We ran rSCAN on hexagonal Nb₂Cu₃Ag in P6̄m2 (remark: doubtful: it includes the strain energy of another functional's geometry) and found that its energy relative to the composition-weighted average of NbCu₂ and NbAg₂ in their P6/mmm forms is 39.37 meV/atom.

When hexagonal NbCuAg in P6₃/mmc is calculated with RPA@r²SCAN, the energy relative to the composition-weighted average of NbCu₂ and NbAg₂ in their P6/mmm forms is 28.52 meV/atom.